Simulation summary

1. AgCa$_{2}$InTe$_{4}$ [I-42m, #121], (211)-oriented surface: r²SCAN+rVV10 γ$_{surf}$ 0.4 J m-2
2. AcGaN [R-3m, #166]: r2SCAN (remark: another defect is cheaper) lowest antisite pair formation energy 5.78 eV
3. L10 iron palladium: r2SCAN average volume per atom 14 Å³/atom
4. Ga$_{2}$Mg$_{4}$Y [P4$_{2}$/mnm, #136]: r2SCAN magnetic moment 0.0 μB per atom